We ran DFT-r2SCAN on an In atom (bonded to 6 O; 3.21 Å from the defect) at interstitial H (charge -1; as a hydroxyl; nearest metals Zn at 2.3 Å, In at 2.4 Å, In at 2.5 Å, In at 3.0 Å and In at 3.2 Å) in amorphous indium gallium zinc oxide with an atomic ratio of In:Ga:Zn = 3:1:1 (remark: not checked against measurements; a learned potential made the glass; it may ionize in a larger cell; metals trap two of the electrons, and in HSE06 such forms are almost never as stable as charge +1; without the cell's charged background, about 0.2 eV higher per unit of positive charge; with the core hole its sign may differ) and found that its In 1s XPS binding energy shift (initial-state approximation) referenced to the mean of all In sites in the defect-free film is 0.07 eV and its defect-induced initial-state shift in the In 1s binding energy of the same atom is 0.25 eV.

We ran DFT-r2SCAN on an In atom (bonded to 5 O; 2.95 Å from the defect) at an O vacancy (charge +2; the missing O was bonded to 2 In and 2 Zn; nearest metals Zn at 2.1 Å, Zn at 2.5 Å, In at 2.5 Å, Zn at 2.9 Å and In at 2.9 Å) in a-InZnO (In:Zn = 1:3) (remark: not checked against measurements; a learned potential made the glass; includes a lasting rearrangement of the glass; without the cell's charged background, about 0.2 eV higher per unit of positive charge; with the core hole its sign may differ) and found that its In 1s XPS binding energy shift (initial-state approximation) referenced to the mean of all In sites in the defect-free film is 0.05 eV and its defect-induced initial-state shift in the In 1s binding energy of the same atom is 0.15 eV.

We ran DFT-r2SCAN on an In atom (bonded to 6 O; 3.85 Å from the defect) at an O vacancy holding one H (charge -1; as H on metal; the missing O was bonded to 1 In, 1 Ga and 1 Zn; nearest metals In at 1.9 Å, Ga at 2.0 Å, Zn at 2.4 Å, In at 2.5 Å and Ga at 3.0 Å) in amorphous indium gallium zinc oxide with an atomic ratio of In:Ga:Zn = 3:2:1 (remark: not checked against measurements; a learned potential made the glass; it may ionize in a larger cell; metals trap two of the electrons, and in HSE06 such forms are almost never as stable as charge +1; includes a lasting rearrangement of the glass; without the cell's charged background, about 0.2 eV higher per unit of positive charge; with the core hole its sign may differ) and found that its In 1s XPS binding energy shift (initial-state approximation) referenced to the mean of all In sites in the defect-free film is 0.15 eV and its defect-induced initial-state shift in the In 1s binding energy of the same atom is 0.14 eV.

We ran DFT-r2SCAN on an In atom (bonded to 5 O; to 6 O without the defect; 2.23 Å from the defect) at an O vacancy (charge 0; the missing O was bonded to 4 In; nearest metals In at 1.6 Å, In at 2.2 Å, In at 2.2 Å, In at 2.6 Å and In at 3.6 Å) in a-InGaO (In:Ga = 2:1) (remark: not checked against measurements; a learned potential made the glass; with the core hole its sign may differ) and found that its In 1s XPS binding energy shift (initial-state approximation) referenced to the mean of all In sites in the defect-free film is 0.20 eV and its defect-induced initial-state shift in the In 1s binding energy of the same atom is 0.63 eV.

We ran DFT-r2SCAN on an In atom (bonded to 5 O; 3.49 Å from the defect) at an O vacancy (charge +2; the missing O was bonded to 3 In; nearest metals In at 2.0 Å, In at 2.5 Å, In at 3.4 Å, In at 3.5 Å and In at 3.7 Å) in a-InZnO (In:Zn = 2:1) (remark: not checked against measurements; a learned potential made the glass; without the cell's charged background, about 0.2 eV higher per unit of positive charge; with the core hole its sign may differ) and found that its In 1s XPS binding energy shift (initial-state approximation) referenced to the mean of all In sites in the defect-free film is -0.48 eV and its defect-induced initial-state shift in the In 1s binding energy of the same atom is -0.22 eV.

We ran DFT-r2SCAN on an In atom (bonded to 5 O; 3.61 Å from the defect) at interstitial H (charge -1; as H on metal; nearest metals In at 1.9 Å, In at 2.0 Å, In at 2.8 Å, In at 3.3 Å and In at 3.6 Å) in In2O3 in the amorphous phase (remark: not checked against measurements; a learned potential made the glass; usually not the lowest form at this charge; without the cell's charged background, about 0.2 eV higher per unit of positive charge; with the core hole its sign may differ) and found that its In 1s XPS binding energy shift (initial-state approximation) referenced to the mean of all In sites in the defect-free film is -0.24 eV and its defect-induced initial-state shift in the In 1s binding energy of the same atom is -0.11 eV.

We ran DFT-r2SCAN on an In atom (bonded to 6 O; 3.81 Å from the defect) at an O vacancy (charge +2; the missing O was bonded to 2 In, 1 Ga and 1 Zn; nearest metals In at 2.0 Å, Ga at 2.1 Å, In at 2.6 Å, Zn at 2.8 Å and Zn at 3.2 Å) in amorphous indium gallium zinc oxide with an atomic ratio of In:Ga:Zn = 3:1:2 (remark: not checked against measurements; a learned potential made the glass; includes a lasting rearrangement of the glass; without the cell's charged background, about 0.2 eV higher per unit of positive charge; with the core hole its sign may differ) and found that its In 1s XPS binding energy shift (initial-state approximation) referenced to the mean of all In sites in the defect-free film is 0.30 eV and its defect-induced initial-state shift in the In 1s binding energy of the same atom is 0.19 eV.

When an In atom (bonded to 6 O; 3.97 Å from the defect) at interstitial H (charge -1; as H on metal; nearest metals Ga at 1.5 Å, Ga at 2.2 Å, Ga at 2.6 Å, Ga at 3.2 Å and Ga at 3.3 Å) in a-InGaO (In:Ga = 1:5) is calculated with DFT-r2SCAN (remark: not checked against measurements; a learned potential made the glass; usually not the lowest form at this charge; without the cell's charged background, about 0.2 eV higher per unit of positive charge; with the core hole its sign may differ), the In 1s XPS binding energy shift (initial-state approximation) referenced to the mean of all In sites in the defect-free film is 0.26 eV and the defect-induced initial-state shift in the In 1s binding energy of the same atom is 0.10 eV.